- As1 Cd1 P1 [No. 156]: r2SCAN bulk modulus 55 GPa
- Al3 Bi2 O6 Sb1 [No. 12]: r2SCAN bulk modulus 152 GPa
- Nb1 Pd3 Ta1 [No. 63]: PET-OMAD-S (machine-learned potential) bulk modulus 185 GPa
- Al1 O1 Sc3 [No. 221]: PET-OMAD-S (machine-learned potential) bulk modulus 97 GPa
- Li1 O6 Sc2 Ta1 [No. 14]: MACE-MPA-0 (machine-learned potential) bulk modulus 107 GPa
- Br6 Ca1 Na2 Pb1 [No. 146]: LC-ωPBE+SOC bulk modulus 21 GPa
- Ga3AlP3Sb [Amm2]: GFN1-xTB (tight binding) bulk modulus 66 GPa
- Ba1 S3 Sn1 [No. 167]: MACE-MPA-0 (machine-learned potential) bulk modulus 50 GPa
- Ag1 H3 Rb1 [No. 139]: r2SCAN bulk modulus 16 GPa
- Ag2AsS3 [Imm2]: PBEsol bulk modulus 57 GPa
- Ba2 Sc1 Sr1 [No. 47]: PBEsol bulk modulus 15 GPa
- AsSCl [P63mc]: PET-MAD-S 1.6+D3(BJ) (machine-learned potential) bulk modulus 28 GPa